Computed values

compound  symmetry  case  theory  result
Ca3Cu2Zn2Sb4  P-3m1  neutral Zn-on-Cu antisite, 44-atom cell  r²SCAN+D3(BJ)  density of electronic states g(E) within roughly 0.4 eV on either side of the Fermi level 0.184 states/eV per atom
YPtSi  Pnma, orthorhombic  -  DFT (PBEsol)  density of electronic states g(E) within roughly 0.4 eV on either side of the Fermi level 0.414 states/eV per atom
Y2Pd9Te  P4/mmm  Bi substituting for Y, 1 in 4  DFT (r2SCAN)  density of electronic states g(E) within roughly 0.4 eV on either side of the Fermi level 0.460 states/eV per atom
CaAu8Al4  C2/m  neutral Al interstitial, 26-atom cell  hybrid DFT (HSE06)  density of electronic states g(E) within roughly 0.4 eV on either side of the Fermi level 0.256 states/eV per atom
TiNbWRu  Pmmm  neutral Nb-on-Ru antisite, 32-atom cell  DFT (PBEsol)  density of electronic states g(E) within roughly 0.4 eV on either side of the Fermi level 0.683 states/eV per atom
Ba3MnN3  P63/m, hexagonal  -  hybrid DFT (HSE06)  density of electronic states g(E) within roughly 0.4 eV on either side of the Fermi level 0.242 states/eV per atom; spin polarisation of the electronic states near the Fermi level 63.07 %; highest spin magnetic moment among all atomic sites 1.470 μB
Fe3Si  Fm-3m, cubic  iron-site bismuth (Bi_Fe) (next to 8 Fe), substitution level 1/24  DFT (LDA)  density of electronic states g(E) within roughly 0.4 eV on either side of the Fermi level 1.040 states/eV per atom; spin polarisation of the electronic states near the Fermi level 16.26 %; total magnetization of the cell 31.67 μB; highest spin magnetic moment among all atomic sites 2.553 μB
AuTlSb  Pna21  Ag substituting for Tl (site 2 of 2), 1 in 8  DFT (r2SCAN)  density of electronic states g(E) within roughly 0.4 eV on either side of the Fermi level 0.303 states/eV per atom
TaB  Cmcm  -  DFT (PBEsol)  density of electronic states g(E) within roughly 0.4 eV on either side of the Fermi level 0.209 states/eV per atom
Ti2MoSi2  P4/mbm, tetragonal  molybdenum-site chromium (Cr_Mo), substitution level 1/6  vdW-DF3-opt1  density of electronic states g(E) within roughly 0.4 eV on either side of the Fermi level 0.539 states/eV per atom
Co2AlSi2  P-3m1  Be substituting for Si, 25% Be  DFT (r2SCAN)  density of electronic states g(E) within roughly 0.4 eV on either side of the Fermi level 0.576 states/eV per atom
Cr4TiSe8  P-3m1, trigonal  selenium-site arsenic (As_Se) (4-fold site), substitution level 1/16  DFT (r2SCAN)  density of electronic states g(E) within roughly 0.4 eV on either side of the Fermi level 0.311 states/eV per atom; spin polarisation of the electronic states near the Fermi level 53.05 %; total magnetization of the cell 22.76 μB; highest spin magnetic moment among all atomic sites 3.089 μB